Relaxed structures from a DFT study of these cases:
- C on O's site with added H near the interface of amorphous Al2O3 on amorphous InGa3Zn2O8
- C on O's site near the interface of amorphous Al2O3 on amorphous InGa3Zn2O8

They can include metastable forms and reference structures, such as a clean host or a free molecule. Learned potentials proposed many of the starting structures, and made any amorphous part.

A periodic cell (Al52CGa30HIn10O157Zn20, charge +4, net moment 1 μB), relaxed in r2SCAN:
271
Lattice="11 0 0 0 11 0 0 0 25.3497" pbc="T T T"
Ga 8.425 3.773 0.133
O 7.805 9.371 0.325
O 0.388 9.883 0.288
In 2.587 3.851 0.357
Zn 7.238 0.305 0.568
Zn 3.69 0.676 0.713
O 5.643 7.121 0.769
Ga 9.622 9.128 0.852
Ga 5.692 5.205 0.979
Ga 3.535 7.275 1.049
O 8.981 5.341 1.121
O 5.888 3.222 1.231
In 10.989 6.18 1.161
O 1.593 7.671 1.28
O 3.759 5.335 1.368
O 9.126 2.689 1.497
Zn 0.074 2.878 1.597
O 0.531 1.002 1.719
O 3.127 2.34 1.747
O 3.411 10.127 1.836
Zn 1.564 9.657 1.877
O 9.886 7.783 2.247
O 9.124 10.47 2.157
O 6.432 0.554 2.337
O 0.763 4.522 2.357
Zn 8.326 6.421 2.587
Ga 6.143 2.296 2.754
O 6.012 5.42 2.918
O 4.019 7.728 2.853
Ga 10.422 0.384 3.041
Zn 8.923 3.656 3.046
O 7.307 7.909 3.186
Zn 4.228 4.704 3.306
In 7.401 9.957 3.317
Ga 2.899 2.022 3.51
Ga 5.688 7.181 3.506
Ga 3.977 9.922 3.55
O 0.496 9.844 3.605
Ga 10.615 8.188 3.877
O 4.7 2.78 3.981
O 7.343 2.785 4.142
Ga 1.145 4.886 4.098
O 9.047 5.233 4.059
O 0.831 6.802 4.118
O 10.004 1.796 4.177
Zn 2.654 7.324 4.197
O 3.026 0.41 4.275
O 5.594 9.763 4.376
O 1.75 2.975 4.579
O 3.028 5.34 4.722
O 8.552 10.681 4.942
O 3.168 8.935 5.11
Zn 1.733 10.294 5.147
Ga 8.303 1.493 5.165
O 5.399 7.18 5.372
O 9.868 8.066 5.539
Ga 5.498 2.588 5.676
Zn 10.894 2.67 5.69
In 8.23 4.598 5.775
O 0.379 4.654 5.813
Ga 5.036 8.946 6.015
O 6.68 1.286 6.245
Zn 10.848 6.471 6.255
O 6.217 4.324 6.399
Zn 4.094 6.339 6.375
O 8.987 2.729 6.477
In 2.331 3.874 6.512
In 8.915 9.539 6.636
O 0.536 10.397 6.623
O 4.035 2.626 6.812
O 4.614 10.51 7.018
O 6.872 9.08 7.146
O 9.066 5.925 7.228
H 8.538 6.734 7.216
O 1.259 7.214 7.318
O 0.945 2.499 7.443
Ga 6.378 10.876 7.594
Zn 1.442 0.648 7.729
O 3.231 5.331 7.731
Ga 0.719 8.879 7.697
C 6.207 4.621 7.767
O 4.272 7.999 7.841
O 8.499 0.124 8.103
In 8.058 2.204 8.416
O 7.309 4.213 8.412
O 9.986 8.911 8.418
Ga 4.347 1.928 8.488
Ga 3.819 9.836 8.602
O 3.069 0.688 8.833
O 6.069 1.35 8.797
Zn 2.534 7.05 8.822
Ga 4.646 4.875 8.883
O 2.017 9.383 8.882
In 6.017 7.871 9.094
Ga 0.299 2.776 9.212
Zn 8.902 5.232 9.21
O 9.571 3.328 9.444
O 0.141 0.857 9.561
O 5.512 9.859 9.574
O 4.249 3.284 9.729
O 7.808 7.117 9.763
Ga 9.485 10.934 9.776
O 1.525 3.978 9.851
Ga 9.474 7.957 9.935
O 4.752 6.326 9.988
O 10.223 6.321 10.135
Zn 1.828 0.013 10.33
O 8.193 1.117 10.508
Zn 6.255 0.405 10.64
O 2.111 6.952 10.724
Ga 2.881 3.302 10.971
O 9.702 9.499 10.973
In 0.698 5.43 11.259
O 2.983 9.808 11.261
O 2.283 1.654 11.467
In 9.143 2.61 11.735
Zn 7.705 6.319 11.795
Ga 4.28 6.403 11.812
Ga 2.149 8.371 11.98
O 5.211 1.111 12.072
O 10.937 3.586 12.059
O 8.147 4.496 12.066
O 3.433 4.68 12.077
O 5.971 7.1 12.229
Zn 3.654 0.113 12.55
O 10.236 1.005 12.78
Ga 1.016 1.422 12.849
O 8.412 7.897 12.851
Ga 9.798 9.132 12.879
O 3.431 7.526 13.037
O 0.553 8.332 12.979
O 0.646 5.665 13.32
Ga 6.137 1.91 13.425
Ga 6.666 8.317 13.514
O 1.944 10.947 13.493
O 7.992 2.128 13.572
O 5.972 3.732 13.615
O 6.525 10.116 13.738
Zn 4.094 4.141 13.794
Al 7.811 4.129 13.801
Al 0.158 4.064 13.881
O 1.377 2.753 13.988
Al 0.693 7.087 14.307
O 9.699 10.031 14.461
Ga 9.414 0.941 14.598
O 9.504 4.008 14.553
O 7.493 5.663 14.725
Al 3.74 7.536 14.888
O 4.2 5.732 15
O 5.501 1.403 15.12
O 5.771 7.643 15.054
O 3.416 9.34 15.107
Al 2.035 10.468 15.175
O 2.083 6.849 15.301
O 10.313 7.303 15.328
Al 6.463 10.882 15.31
O 3.3 3.45 15.508
Al 5.884 5.814 15.605
Al 8.75 6.523 15.741
O 10.557 1.916 15.831
Al 1.512 2.519 15.795
O 0.832 4.303 15.777
Al 2.528 5.158 15.844
O 8.058 0.402 15.899
O 2.337 0.967 16.028
Al 9.971 9.011 15.99
O 0.708 9.656 16.046
O 8.278 8.258 16.073
Al 4.803 2.73 16.188
Al 9.829 3.566 16.363
O 5.859 4.151 16.449
O 5.775 9.828 16.512
Al 6.627 8.245 16.734
Al 4.115 9.39 16.757
O 8.146 2.876 16.946
O 9.033 5.186 16.899
O 4.102 7.661 16.982
O 6.755 6.401 17.142
Al 7.372 4.426 17.357
Al 8.045 1.221 17.483
O 2.649 5.312 17.584
O 4.385 1.973 17.678
O 1.625 2.591 17.745
O 2.958 10.22 17.662
Al 1.206 9.635 17.783
Al 2.763 1.048 17.92
Al 2.949 6.982 18.141
O 10.275 9.133 18.101
O 10.402 3.481 18.174
O 1.493 7.97 18.245
O 6.619 0.632 18.334
Al 1.313 4.343 18.369
O 9.452 0.829 18.485
Al 0.011 1.824 18.547
O 6.943 8.56 18.457
O 0.992 0.235 18.584
O 0.236 5.729 18.613
Al 9.569 5.062 18.945
Al 7.358 6.859 18.918
Al 10.856 7.441 18.963
O 7.606 4.796 19.072
O 9.103 6.872 19.059
Al 5.226 1.577 19.22
Al 6.49 10.088 19.378
Al 9.562 10.262 19.354
O 3.492 0.955 19.687
O 4.848 9.366 19.669
O 3.589 6.808 19.758
O 6.064 2.933 20.131
O 2.056 4.235 20.052
O 6.094 6.471 20.106
O 8.067 10.065 20.238
O 0.592 1.917 20.255
Al 1.108 0.167 20.48
Al 6.27 4.723 20.511
O 5.83 0.479 20.639
Al 5.027 7.846 20.646
O 2.222 9.75 20.604
O 9.892 4.703 20.675
O 0.278 7.511 20.69
Al 3.896 10.486 20.678
Al 3.077 5.508 20.811
O 10.556 10.344 20.782
Al 1.474 3.031 21.228
O 4.508 4.635 21.413
Al 6.685 1.84 21.457
Al 0.166 5.824 21.524
Al 1.847 8.145 21.52
O 6.343 8.585 21.695
O 1.922 6.258 21.905
O 3.705 8.175 21.899
Al 7.736 9.549 21.901
O 8.37 2.312 21.951
O 7.316 4.866 22.026
Al 8.984 4.155 22.108
O 1.138 0.408 22.298
O 2.832 2.446 22.266
O 0.594 4.004 22.359
O 4.053 10.918 22.501
Al 4.27 3.397 22.649
Al 10.766 10.161 22.587
O 9.233 9.044 22.735
O 9.95 6.001 22.817
O 7.256 0.056 22.905
O 5.743 2.434 22.852
Al 2.626 0.819 23.04
O 0.968 8.823 23.053
Al 8.588 1.331 23.445
Al 6.711 5.763 23.431
O 5.137 6.384 23.522
Al 9.378 7.454 23.533
Al 4.319 7.89 23.49
Al 5.517 10.763 23.507
O 10.092 0.459 23.908
O 9.415 3.697 23.889
Al 0.164 3.996 24.015
O 7.714 7.1 24.077
O 5.45 9.13 24.211
O 4.184 3.481 24.434
O 2.279 0.564 24.724
Al 5.84 2.622 24.74
O 3.012 7.941 24.697
O 7.632 1.957 24.83
O 6.758 4.547 24.799
Al 1.204 8.372 24.779
O 5.333 0.819 24.969
O 0.698 2.616 25.035
O 1.056 5.166 24.998
O 10.39 7.714 24.99
Al 6.657 8.155 25.067
Al 0.542 0.741 25.187

A periodic cell (Al52CGa30HIn10O157Zn20, charge +2, net moment 1 μB), relaxed in r2SCAN:
271
Lattice="11 0 0 0 11 0 0 0 25.3497" pbc="T T T"
Ga 8.395 3.821 0.146
O 0.354 9.869 0.237
O 7.815 9.353 0.268
In 2.53 3.832 0.435
Zn 7.535 0.384 0.682
Zn 3.678 0.639 0.748
O 5.625 7.104 0.7
Ga 9.61 9.102 0.803
Ga 5.655 5.194 1
Ga 3.559 7.29 1.012
O 8.985 5.377 1.085
O 5.864 3.207 1.238
In 0.007 6.175 1.24
O 1.595 7.692 1.225
O 3.738 5.346 1.352
O 9.018 2.683 1.492
Zn 10.96 2.826 1.587
O 0.457 0.962 1.694
O 3.115 2.287 1.782
Zn 1.515 9.694 1.849
O 3.371 10.086 1.853
O 9.039 10.551 2.03
O 9.784 7.822 2.213
O 6.397 0.49 2.266
O 0.823 4.39 2.263
Zn 8.283 6.365 2.609
Ga 6.052 2.206 2.735
O 4.057 7.729 2.823
O 5.97 5.412 2.93
Ga 10.338 0.366 3.041
Zn 8.83 3.504 3.15
Zn 4.207 4.638 3.313
O 7.271 7.846 3.312
In 7.378 9.913 3.28
O 0.4 9.832 3.535
Ga 2.901 1.951 3.558
Ga 3.882 9.786 3.593
O 0.748 6.685 3.689
Ga 5.638 7.118 3.651
Ga 10.6 8.124 3.833
Zn 2.551 7.216 3.947
O 4.675 2.744 3.987
Ga 1.089 4.816 4.026
O 9.023 5.154 4.006
O 9.972 1.838 4.124
O 7.248 2.638 4.143
O 2.979 0.319 4.3
O 5.561 9.759 4.324
O 1.721 2.901 4.596
O 2.918 5.305 4.587
O 8.642 10.652 4.842
O 2.923 8.777 5.023
Zn 1.613 10.228 5.101
Ga 8.322 1.453 5.202
O 5.199 7.203 5.491
Ga 5.689 2.681 5.643
O 10.085 8.052 5.556
Zn 10.953 2.654 5.693
O 0.394 4.699 5.76
In 8.534 4.742 5.926
Ga 5.476 8.966 6.001
O 6.749 1.268 6.308
O 6.47 4.312 6.342
In 2.435 3.954 6.418
O 9.073 2.692 6.469
Zn 10.885 6.459 6.505
Zn 3.476 7.069 6.479
In 9.066 9.531 6.602
O 0.515 10.432 6.644
O 4.167 2.708 6.753
O 7.047 9.168 6.998
O 4.726 10.36 7.019
O 1.492 7.307 7.235
O 1.039 2.559 7.438
O 9.262 5.943 7.365
H 6.651 5.899 7.573
Zn 1.493 0.698 7.684
C 6.367 4.84 7.684
O 3.205 5.422 7.684
Ga 0.794 8.919 7.716
Ga 6.488 10.845 7.693
O 8.546 0.127 8.137
O 4.245 7.961 8.258
Ga 4.393 1.917 8.394
In 8.057 2.259 8.375
O 10.07 8.871 8.405
O 7.33 4.235 8.52
Ga 3.879 9.798 8.607
Ga 4.675 4.851 8.677
O 3.139 0.654 8.766
O 6.098 1.364 8.813
Zn 2.579 6.997 8.974
O 2.02 9.412 8.955
Zn 8.975 5.253 9.136
Ga 0.318 2.786 9.174
O 9.595 3.301 9.497
O 0.173 0.873 9.572
O 4.228 3.287 9.606
O 5.622 9.921 9.605
In 5.873 7.847 9.787
Ga 9.501 10.972 9.807
O 1.507 3.994 9.895
O 7.809 7.14 9.895
Ga 9.476 7.951 9.889
O 4.767 6.055 10.08
O 10.265 6.343 10.2
Zn 1.865 10.993 10.288
O 8.195 1.126 10.557
Zn 6.282 0.485 10.665
Ga 2.924 3.28 10.894
O 2.22 6.911 10.872
O 9.7 9.491 10.979
In 0.688 5.394 11.307
O 3.034 9.8 11.304
O 2.307 1.643 11.457
In 9.129 2.643 11.707
Ga 4.075 6.333 11.789
Zn 7.741 6.336 11.79
O 5.87 7.306 12.03
O 5.201 1.18 12.092
O 10.931 3.561 12.127
O 8.14 4.518 12.131
O 3.36 4.592 12.133
Ga 2.161 8.422 12.076
Zn 3.631 0.189 12.531
O 10.22 1.019 12.799
Ga 0.998 1.456 12.814
O 8.362 7.891 12.917
Ga 9.767 9.124 12.861
O 0.545 8.332 13.028
O 3.409 7.49 13.113
O 0.644 5.651 13.372
Ga 6.137 1.924 13.457
Ga 6.601 8.356 13.47
O 1.921 10.965 13.492
O 7.988 2.144 13.609
O 5.96 3.745 13.682
O 6.492 10.148 13.746
Zn 4.065 4.094 13.823
Al 7.813 4.119 13.838
Al 0.152 4.047 13.919
O 1.367 2.731 14.025
Al 0.685 7.078 14.344
O 9.671 10.022 14.454
Ga 9.408 0.942 14.59
O 9.501 4.014 14.601
O 7.481 5.65 14.757
Al 3.723 7.516 14.931
O 4.177 5.706 15.037
O 5.75 7.624 15.02
O 3.376 9.327 15.132
O 5.496 1.405 15.155
Al 2.005 10.469 15.165
Al 6.452 10.884 15.327
O 2.062 6.834 15.36
O 10.298 7.295 15.357
O 3.284 3.426 15.547
Al 5.868 5.791 15.61
Al 1.494 2.495 15.82
O 0.824 4.283 15.821
Al 8.733 6.519 15.76
O 8.052 0.389 15.914
O 10.541 1.903 15.862
Al 2.516 5.136 15.87
Al 9.944 9.012 15.975
O 2.319 0.945 16.054
O 8.261 8.253 16.096
O 0.678 9.662 16.054
Al 4.79 2.718 16.218
Al 9.815 3.555 16.387
O 5.837 4.141 16.489
O 5.752 9.811 16.506
Al 6.605 8.235 16.737
Al 4.09 9.391 16.771
O 9.011 5.181 16.925
O 8.13 2.866 16.966
O 4.096 7.656 16.989
O 6.728 6.399 17.146
Al 7.356 4.414 17.375
Al 8.029 1.208 17.495
O 2.64 5.295 17.61
O 4.363 1.954 17.701
O 2.937 10.206 17.691
O 1.609 2.577 17.769
Al 1.183 9.63 17.791
Al 2.742 1.032 17.944
Al 2.928 6.973 18.14
O 10.264 9.129 18.123
O 10.388 3.474 18.19
O 1.475 7.962 18.238
O 6.6 0.614 18.336
Al 1.283 4.335 18.373
O 9.437 0.826 18.499
O 6.916 8.55 18.465
O 0.97 0.229 18.597
Al 10.995 1.817 18.562
O 0.209 5.729 18.594
Al 9.546 5.062 18.948
Al 7.333 6.851 18.926
Al 10.834 7.438 18.961
O 7.587 4.791 19.084
O 9.079 6.87 19.069
Al 5.207 1.558 19.238
Al 6.47 10.073 19.398
Al 9.552 10.26 19.368
O 3.465 0.942 19.709
O 4.816 9.361 19.654
O 3.562 6.801 19.758
O 6.049 2.916 20.133
O 2.011 4.237 20.065
O 6.057 6.449 20.093
O 8.056 10.069 20.239
O 0.572 1.91 20.271
Al 1.094 0.163 20.497
Al 6.24 4.705 20.522
O 5.809 0.466 20.639
Al 5.007 7.836 20.631
O 2.193 9.739 20.597
O 9.884 4.69 20.666
O 0.267 7.495 20.683
Al 3.872 10.463 20.695
Al 3.054 5.499 20.813
O 10.541 10.344 20.796
Al 1.447 3.028 21.249
O 4.474 4.607 21.4
Al 6.658 1.826 21.479
Al 0.154 5.811 21.526
Al 1.827 8.14 21.519
O 6.342 8.58 21.636
O 8.348 2.321 21.943
O 1.909 6.257 21.911
O 3.691 8.196 21.875
Al 7.716 9.552 21.904
O 7.294 4.862 22.021
Al 8.97 4.175 22.116
O 1.133 0.397 22.31
O 2.805 2.445 22.28
O 0.565 4.009 22.372
O 4.037 10.914 22.505
Al 10.747 10.154 22.601
Al 4.235 3.408 22.683
O 9.212 9.036 22.734
O 9.902 5.993 22.782
O 7.223 0.073 22.877
O 5.714 2.452 22.857
O 0.95 8.809 23.039
Al 2.618 0.817 23.064
Al 8.562 1.344 23.434
Al 6.683 5.75 23.43
O 5.11 6.372 23.425
Al 9.359 7.439 23.534
Al 4.315 7.888 23.461
Al 5.495 10.784 23.545
O 10.058 0.458 23.889
O 9.385 3.702 23.893
Al 0.141 3.996 24.038
O 7.688 7.091 24.047
O 5.453 9.121 24.17
O 4.136 3.491 24.459
O 2.254 0.551 24.738
O 3.013 7.937 24.657
O 7.601 1.943 24.816
Al 5.79 2.597 24.767
O 6.725 4.552 24.806
Al 1.194 8.34 24.769
O 5.245 0.845 24.948
O 0.655 2.597 25.027
O 1.028 5.17 25.004
O 10.391 7.679 24.968
Al 6.653 8.158 25.047
Al 0.517 0.731 25.182

A periodic cell (Al52CGa30HIn10O157Zn20, charge +5), relaxed in r2SCAN:
271
Lattice="11 0 0 0 11 0 0 0 25.3497" pbc="T T T"
Ga 8.445 3.792 0.086
O 0.365 10.023 0.235
In 2.544 3.896 0.31
O 7.844 9.328 0.26
Zn 7.28 0.245 0.541
Zn 3.691 0.776 0.686
O 9.069 5.453 0.776
Ga 9.635 9.225 0.817
Ga 5.625 5.086 1.015
Ga 3.225 7.25 1.028
O 3.78 5.503 1.091
In 10.992 6.257 1.053
O 6.36 6.955 1.11
O 5.784 3.15 1.221
O 1.49 7.835 1.285
O 8.982 2.875 1.592
Zn 10.913 2.949 1.566
O 0.428 1.07 1.744
O 3.018 2.37 1.671
Zn 1.409 9.992 1.883
O 3.231 10.458 2.047
O 9.097 10.572 2.118
O 6.369 0.447 2.242
O 0.642 4.602 2.248
Zn 8.313 6.541 2.179
O 9.891 7.865 2.18
Ga 6.139 2.19 2.714
O 4.082 7.837 2.693
O 5.894 5.296 2.976
Ga 10.274 0.555 3.143
Ga 5.78 7.139 3.058
Zn 8.779 3.807 3.241
In 7.442 10.028 3.344
Ga 2.86 2.09 3.428
O 7.42 7.934 3.426
Ga 4.013 9.697 3.448
O 0.43 9.926 3.65
Ga 10.697 8.159 3.796
O 8.908 5.572 3.885
O 4.697 2.471 4
O 7.317 2.775 3.977
Ga 0.866 4.896 3.997
O 0.968 6.805 4.025
Zn 4.724 4.411 4.132
O 10.027 2.078 4.178
Zn 2.822 7.149 4.329
O 1.925 3.321 4.408
O 5.566 9.957 4.365
O 3.064 0.638 4.629
O 8.663 10.909 4.851
O 3.226 8.896 5.016
O 3.439 5.444 5.116
Zn 1.773 10.236 5.072
Ga 8.064 1.675 5.223
O 5.71 7.177 5.201
In 7.848 6.66 5.312
O 9.706 8.077 5.367
Ga 4.652 1.234 5.567
Zn 10.56 2.924 5.847
O 0.331 4.731 5.772
Ga 5.297 8.914 5.939
O 6.451 1.152 6.119
In 2.35 4.006 6.419
Zn 10.573 6.402 6.427
In 9.063 9.729 6.534
O 8.839 2.585 6.629
Zn 4.459 6.306 6.561
O 0.552 10.345 6.589
O 3.938 2.559 6.801
O 6.99 9.206 6.877
O 4.613 10.588 6.875
O 6.132 5.12 6.99
O 8.797 6.212 7.106
O 1.073 7.16 7.309
O 0.92 2.61 7.368
Zn 1.343 0.755 7.587
O 4.57 8.028 7.635
Ga 6.462 10.89 7.575
Ga 0.74 8.869 7.705
O 3.159 5.343 7.901
O 8.4 0.124 8.121
C 6.098 4.696 8.162
O 10.008 9.094 8.433
Ga 3.813 9.819 8.408
Ga 4.268 1.902 8.461
In 8.022 2.263 8.477
O 2.987 0.618 8.72
Zn 8.9 5.279 8.746
O 6.017 1.409 8.79
O 7.133 4.238 8.785
O 2.166 9.135 8.807
Zn 2.208 6.865 8.883
Ga 0.271 2.861 9.103
Ga 4.394 4.869 9.168
In 5.866 7.875 9.31
O 5.494 9.925 9.431
O 0.133 0.889 9.461
O 9.564 3.408 9.451
Ga 9.498 10.918 9.713
O 1.437 4.085 9.832
Ga 9.344 8.019 9.813
O 4.07 3.139 9.923
O 10.075 6.36 9.89
O 7.67 7.242 9.895
O 4.475 6.439 10.119
Zn 1.82 0.053 10.257
O 8.222 1.149 10.492
Zn 6.29 0.426 10.58
H 4.658 2.847 10.65
O 1.809 6.993 10.764
O 9.64 9.499 10.963
O 2.905 9.823 11.229
In 0.335 5.602 11.266
Ga 2.139 3.405 11.411
O 2.186 1.589 11.525
In 9.233 2.619 11.713
Zn 7.722 6.294 11.76
O 5.215 1.154 11.997
O 0.156 3.6 12.026
Ga 4.232 6.363 11.976
Ga 2.075 8.396 11.978
O 8.331 4.515 12.111
O 3.37 4.617 12.136
O 5.956 7 12.29
Zn 3.669 0.094 12.493
O 10.231 1.009 12.784
O 8.397 7.86 12.877
Ga 9.754 9.121 12.866
Ga 1.02 1.212 12.973
O 0.502 8.336 13.013
O 3.378 7.571 13.051
O 0.515 5.683 13.334
Ga 6.169 1.881 13.398
O 6.022 3.718 13.51
Ga 6.67 8.271 13.538
O 2.016 10.813 13.55
O 8.015 2.101 13.55
O 6.475 10.081 13.722
Zn 4.154 4.071 13.807
Al 7.861 4.107 13.801
Al 0.208 4.053 13.949
O 1.387 2.674 13.973
Al 0.671 7.092 14.338
O 9.692 10.023 14.459
Ga 9.383 0.925 14.61
O 9.537 3.93 14.555
O 7.515 5.623 14.736
Al 3.74 7.518 14.912
O 4.219 5.709 14.964
O 5.497 1.386 15.083
O 5.782 7.613 15.076
O 3.462 9.296 15.162
O 2.089 6.81 15.287
Al 2.084 10.402 15.253
Al 6.433 10.845 15.301
O 10.317 7.277 15.393
O 3.321 3.416 15.497
Al 5.899 5.788 15.603
O 0.883 4.28 15.724
O 10.56 1.878 15.841
Al 1.528 2.491 15.804
Al 2.556 5.131 15.835
Al 8.748 6.498 15.781
O 8.025 0.375 15.893
O 2.345 0.942 16.034
Al 9.968 8.992 15.999
O 8.274 8.245 16.069
O 0.71 9.61 16.059
Al 4.808 2.688 16.193
Al 9.79 3.499 16.384
O 5.859 4.12 16.431
O 5.785 9.799 16.536
Al 6.64 8.217 16.748
Al 4.139 9.333 16.819
O 8.117 2.828 16.939
O 9.038 5.132 16.899
O 4.117 7.6 17
O 6.783 6.361 17.144
Al 7.369 4.39 17.363
Al 8.025 1.175 17.49
O 2.659 5.276 17.576
O 2.934 10.171 17.648
O 4.373 1.925 17.671
O 1.62 2.575 17.734
Al 1.184 9.58 17.806
Al 2.742 1.004 17.92
O 10.279 9.095 18.12
O 10.368 3.432 18.183
Al 2.957 6.936 18.16
O 1.489 7.91 18.26
O 6.605 0.602 18.353
Al 1.378 4.299 18.416
O 9.444 0.785 18.471
Al 0 1.787 18.546
O 6.958 8.518 18.47
O 0.998 0.21 18.565
O 0.268 5.647 18.718
Al 7.371 6.818 18.929
Al 9.576 4.999 18.981
O 9.117 6.808 19.035
Al 10.863 7.385 18.997
O 7.599 4.736 19.085
Al 5.193 1.541 19.219
Al 6.486 10.046 19.384
Al 9.557 10.23 19.364
O 3.458 0.908 19.679
O 4.842 9.314 19.655
O 3.627 6.762 19.756
O 2.169 4.169 20.054
O 6.118 6.44 20.124
O 0.614 1.906 20.231
O 5.995 2.894 20.156
O 8.058 10.042 20.248
Al 1.15 0.145 20.461
Al 6.253 4.688 20.529
O 5.763 0.418 20.628
O 2.249 9.699 20.606
O 9.831 4.704 20.749
O 0.247 7.479 20.728
Al 5.035 7.81 20.657
Al 3.921 10.456 20.689
Al 3.112 5.486 20.835
O 10.583 10.345 20.757
Al 1.528 2.977 21.229
Al 6.625 1.75 21.463
O 4.552 4.693 21.527
Al 0.208 5.766 21.544
Al 1.849 8.118 21.542
O 6.329 8.566 21.721
O 8.326 2.209 21.862
O 1.948 6.252 21.878
O 3.743 8.079 21.944
Al 7.74 9.514 21.917
Al 8.873 3.956 22.03
O 7.288 4.818 22.039
O 2.9 2.387 22.219
O 1.171 0.415 22.263
O 0.683 4 22.321
O 4.056 10.841 22.536
Al 10.775 10.191 22.561
Al 4.287 3.361 22.665
O 9.27 9.031 22.691
O 7.234 0.036 22.882
O 5.751 2.395 22.858
Al 2.647 0.8 23.041
O 10.253 5.971 23.027
O 0.987 8.868 23.029
Al 8.575 1.327 23.427
Al 6.757 5.719 23.48
Al 9.495 7.452 23.51
Al 4.345 7.957 23.561
Al 5.527 10.734 23.554
O 10.093 0.493 23.839
O 9.364 3.64 23.765
Al 0.078 4.253 23.922
O 5.326 6.577 23.935
O 7.832 7.053 23.956
O 5.497 9.132 24.322
O 4.175 3.466 24.424
O 2.24 0.671 24.721
O 2.991 8.076 24.714
O 7.645 1.911 24.83
Al 5.843 2.602 24.752
O 6.738 4.465 24.795
Al 1.18 8.523 24.774
O 1.139 5.279 24.938
O 5.31 0.818 24.96
O 0.574 2.763 25.009
O 10.427 7.843 24.965
Al 6.734 8.014 25.012
Al 0.494 0.894 25.148
